According to r²SCAN, In$_{2}$Cu$_{5}$Ir$_{5}$ (No. 10) (1/1 superlattice) has a crystallographic density D$_{x}$ of 14.46 g/cm3, an average distance from each atom to its closest neighbor of 2.596 angstrom, a unit cell dimension a of 4.784 angstrom, a unit-cell edge length b of 2.819 angstrom, a lattice parameter c of 12.84 angstrom and a conventional unit-cell parameter β of 90.39 °.
According to PBEsol, TaNb$_{2}$Mo$_{3}$ (No. 65) has a volume per atom of 16.3 A^3/atom.